HSE predicts that a carbon interstitial in 4H-SiC (4H polytype, charge +1, spin 1/2, about C1 symmetry) has a net spin on all the C atoms of 0.84 electrons and a net spin on all the Si atoms of 0.16 electrons.